intermetallic Mg3Ag5 (Cmmm) | r²SCAN | ρλ along the worst axis: 9.53 ×10⁻¹⁶ Ω m²
AuZn3 (Pmmn) | r²SCAN | interband part of Im ε(ω) at a photon energy of 0.5 eV: 78 | interband part of Im ε(ω) at a photon energy of 0.75 eV: 38 | interband part of Im ε(ω) at a photon energy of 1 eV: 20 | interband part of Im ε(ω) at a photon energy of 1.25 eV: 14 | interband part of Im ε(ω) at a photon energy of 1.5 eV: 13 | interband part of Im ε(ω) at a photon energy of 2 eV: 24
intermetallic ScTi2Ir3 (P4/mmm) | r²SCAN | volume per atom: 15.5 Å³ per atom
Mg5ZrZn6 (Cmmm) | r²SCAN | elastic tensor component C44: 39.9 GPa | elastic tensor component C55: 60.5 GPa | elastic tensor component C66: 16.4 GPa